Calculated properties

We ran r2SCAN+D3(BJ) on C$_{10}$H$_{8}$N$_{2}$ (No. 14) and found that its formation energy from the elements is 0.09 eV/atom.